compound & space group & case & measured & method & remark & net magnetic moment [μB/atom] \\
\hline
orthorhombic FeAl2 & Pmmm, no. 47 & - & - & PBE & - & 0.00 \\
orthorhombic MnSnBi & Fmmm, no. 69 & -0.75% equibiaxial strain in (010) & - & WC & - & 1.01 \\
rhombohedral CoNi2WO6 & R3, no. 146 & under 8 GPa & - & PBE & - & 0.30 \\
tetragonal FeCo4 & I4/mmm, no. 139 & uniaxial strain ε = +1% along [100] & unstrained Fe0.2Co0.8 (alloy): saturation moment per atom 1.95 μB & PBEsol & - & 1.77 \\
LiLa2RuO6 & P21/c & +1.5% uniaxial strain along [010] & - & r²SCAN & not the ground state & 0.30 \\
tetragonal Fe2Co3Pt3 & P-4m2, no. 115 & - & - & PBE & - & 1.48 \\
cobalt aluminate spinel & - & - & - & PBEsol & - & 0.00 \\
MnCoNi6 & P4/mmm & - & - & WC & - & 1.09 \\
MnFeP2Se6 & - & freestanding sheet, keeping the MnFeP2S6 lattice & - & optB86b-vdW & - & 0.50 \\
Cs2AuMnCl6 & P-3m1 & at 4 GPa & - & RPBE & - & 0.39 \\
orthorhombic Pd5Co3Ni2 & Cmmm, no. 65 & keeping the Fe5Co3Ni2 lattice & - & PBE & - & 0.83 \\
rhombohedral manganese titanate (MnTiO3) & R3c, no. 161 & -2.25% equibiaxial strain in (0001) & - & r²SCAN & - & 0.00 \\
monoclinic CdFeSSe & Cm, no. 8 & - & - & r²SCAN & - & 0.00 \\
tetragonal Mn2GaAl2Pb & P4mm, no. 99 & - & - & LDA & - & 0.66 \\
MnAu & Pm-3m & - & - & r²SCAN & not the ground state & 2.16 \\
Mn3RuGe4 & R3 & at 4 GPa & - & r²SCAN & - & 0.99 \\